DFT results

r2SCAN on HSE06 geometries predicts that Zn replacing Zr in monoclinic zirconium oxide (space group P21/c) (charge -1, spin 1/2, about C1 symmetry, nucleus: Zr with 7 O at 2.08 to 2.20 Å, 2.08 Å from the atom with the most spin) (remark: this charge is never the stable one; the isotropic part is numerically unsure by about 3 MHz; the isotropic part lacks core polarization; in a test radical the isotropic part was over 25% off the all-electron value) has an isotropic ⁹¹Zr hyperfine coupling a of 12.9 MHz. r2SCAN on HSE06 geometries predicts that Al on Zr's site next to F on O's site in HfZrO4 (space group Pc) (polar orthorhombic phase, Hf and Zr in alternate (001) planes, charge -1, spin 1/2, on the O site with 1 Hf and 2 Zr at a mean 2.11 Å, about C1 symmetry, nucleus: Zr with 6 O at 2.08 to 2.44 Å and 1 F at 2.47 Å, with the most spin) (remark: hardly checked against measurements for such a metal; much of the isotropic part may be the PAW potential's error; the isotropic part is numerically unsure by about 3 MHz; the orbital term is left out, and may be large; the isotropic part lacks core polarization; in a test radical the isotropic part was over 25% off the all-electron value) has an isotropic ⁹¹Zr hyperfine coupling a of 47.6 MHz. DD-PBE0 on HSE06 geometries predicts that Zr replacing Si complexed with C replacing O in quartz (silicon dioxide) (space group P3221) (charge +1, spin 1/2, about C1 symmetry, nucleus: Zr with 5 O at 1.89 to 2.58 Å and 1 C at 2.13 Å, part of the defect, 2.13 Å from the atom with the most spin) (remark: a lower, rearranged state exists; the isotropic part is numerically unsure by about 3 MHz; the isotropic part lacks core polarization) has an isotropic ⁹¹Zr hyperfine coupling a of 27.1 MHz. PBEsol on HSE06 geometries predicts that Zr replacing Al complexed with Ca replacing Al in aluminium nitride (AlN) (charge -1, spin 1/2, about Cs symmetry, nucleus: Zr with 5 N at 2.07 to 2.73 Å, part of the defect and with the most spin) (remark: hardly checked against measurements for such a metal; much of the isotropic part may be the PAW potential's error; the isotropic part is numerically unsure by about 3 MHz; the orbital term is left out, and may be large; the isotropic part lacks core polarization) has an isotropic ⁹¹Zr hyperfine coupling a of 21.7 MHz.